Simulation summary

We ran DFT-HSE06 on Ga4Ag3InS8 [#83] and found that its median photon energy hν for optical transitions is 5.815 eV.
When U2N2Te [#139] is calculated with DFT-PBEsol, the density of states N(E) averaged over approximately EF ± 0.4 eV is 1.624 states/eV per atom, the spin polarization around the Fermi energy is 88.14 % and the largest single-site spin moment (m_max) is 1.462 μ_B.
We ran DFT-PBEsol on V_In^{0} (site 3 of 7) in ordered In0.875Al0.125N [#156] (supercell size: 48 atoms, reference: pure elements) and found that its defect formation enthalpy ΔHf is 6.6 eV.
We ran r2SCAN+SOC on a neutral H interstitial in Ta5Pd [P4/mmm] (24-atom cell) and found that its density of states N(E) averaged over approximately EF ± 0.4 eV is 0.865 states/eV per atom.
We ran DFT-r2SCAN on the (11-20) face of CrTaB4 [#191] (6.1 Å thick) (remark: doubtful: it includes the strain energy of another functional's geometry) and found that its surface formation energy is 3.0 J m-2.
When the (1 0 0) face of Lu2MgGe2 [#127] (14.1 Å thick) is calculated with BEEF-vdW, the calculated band-gap energy is 0.0 eV.
When the (11-20) face of Au2Pd [#166] (8.5 Å thick) is calculated with BEEF-vdW (remark: doubtful: it includes the strain energy of another functional's geometry), the surface formation energy is 1.1 J m-2.
We ran MACE-MPA-0+D3(BJ) (machine-learned potential) on a 2D sheet of BiScSb2Se6 [#8] (2L) and found that its cleavage energy is 0.4 J m-2.
When CoCaLiH6 [#216] is calculated with HSEsol, the calculated minimum vertical band gap is 4.335 eV.
When V_Ge^{0} (site 4 of 10) in Ge10SiC [#8] (supercell size: 36 atoms, reference: pure elements) is calculated with DFT-PBEsol, the defect formation enthalpy ΔHf is 2.2 eV.
When Li_i^{0} in Zn2CdS2Te [#156] (supercell size: 24 atoms, reference: pure elements) is calculated with DFT (LDA) (remark: doubtful: it includes the strain energy of another functional's geometry), the defect formation enthalpy ΔHf is -0.3 eV.
We ran DFT-HSE06 on the (10-10) face of Sn2Ir2Zn [#164] (11.3 Å thick) (remark: doubtful) and found that its work function is 4.6 eV.